Bh PtCo by DFT-PBE (remark: doubtful: it includes the strain energy of another functional's geometry) → ΔHf -0.01 eV/atom [expt.: PtCo (P4/mmm): formation enthalpy = -26.8 kJ/mol (ordered)]
tetragonal Al3PAs2 (No. 119), under uniaxial strain of -1.5% in the [100] direction by DFT-PBE → E_strain 1.811 meV/atom, uniaxial tensile stress (negative in compression) -1.724 GPa
monoclinic InAl5AsSb5 (No. 8) by PET-OMAD-S (machine-learned potential) → ΔHf -0.14 eV/atom
vanadium dioxide(R), sheared by +2.25% between the [001] and [110] axes by DFT-PBE → mean nearest-neighbor separation 1.919 Å, smallest first-neighbour distance of vanadium 1.913 Å, maximum distance from V to its first-shell neighbors 1.946 Å
rhombohedral bismuth indium gallium oxide BiInGa2O6 (No. 146) by PBE+D3 → calculated Eg^dir 2.502 eV
cubic lanthanum scandium nitride LaSc3N4 (No. 221), ordered Imma structure with 50% unlike-atom pairs by DFT-PBE → ΔHf -1.45 eV/atom
hexagonal W-Mn-Zn-Al compound WMnZnAl9 (No. 187) by DFT-PBE → mass per unit volume 4.701 g/cc, mean nearest-neighbor separation 2.640 Å, cell length a 8.771 Å, c-axis length 2.900 Å, ⟨d⟩ from the W site to its 11 NNs 2.748 Å
indium gallium selenide InGaSe2, 2D form by DFT-PBEsol (remark: doubtful) → EA 4.20 eV